rev-vdW-DF2 gives Ta2MoS4Se2 (P-6m2) (+3% biaxial strain in the (0001) plane, other dimensions held) a spectral reflectance at 589 nm of 35.67 %, a n(589 nm) of 3.822, an imaginary part of the refractive index at 589 nm of 0.715, a n(193 nm) of 2.069 and an imaginary part of the refractive index at 193 nm of 1.941.
AM05 gives Hf2Ru (I4/mmm) a spectral reflectance at 589 nm of 52.56 %, a n(589 nm) of 4.461, an imaginary part of the refractive index at 589 nm of 2.791, a n(193 nm) of 1.338 and an imaginary part of the refractive index at 193 nm of 2.577.
LAK predicts that CaYSe2 (R-3m) (+4.5% biaxial strain in the (0001) plane) has a spectral reflectance at 589 nm of 7.047 %, a n(589 nm) of 1.264, an imaginary part of the refractive index at 589 nm of 0.560, a n(193 nm) of 2.406 and an imaginary part of the refractive index at 193 nm of 1.823.
r²SCAN gives FeBiO4 (I4_1md, tetragonal) (remark: doubtful: a missing or small moment may come from starting with too little spin, or none) a spectral reflectance at 589 nm of 29.33 %, a n(589 nm) of 2.629, an imaginary part of the refractive index at 589 nm of 1.308, a n(193 nm) of 1.494 and an imaginary part of the refractive index at 193 nm of 1.088.
LDA predicts that AuZn5 (Cmmm) has a spectral reflectance at 589 nm of 85.97 %, a n(589 nm) of 1.117, an imaginary part of the refractive index at 589 nm of 5.230, a n(193 nm) of 0.624 and an imaginary part of the refractive index at 193 nm of 1.711.
r²SCAN predicts that Ru6CoNi (Pm-3, cubic) has a spectral reflectance at 589 nm of 71.29 %, a n(589 nm) of 2.474, an imaginary part of the refractive index at 589 nm of 4.734, a n(193 nm) of 0.771 and an imaginary part of the refractive index at 193 nm of 2.463.
PBEsol predicts that Y2Zn17 (R-3m) (+1.2% biaxial strain in the (0001) plane) has a spectral reflectance at 589 nm of 63.14 %, a n(589 nm) of 4.274, an imaginary part of the refractive index at 589 nm of 4.309, a n(193 nm) of 0.420 and an imaginary part of the refractive index at 193 nm of 2.114.
HSE06+BSE predicts that Cd2BiSbO6 (R-3, rhombohedral) has a spectral reflectance at 589 nm of 18.27 % and a n(589 nm) of 2.493.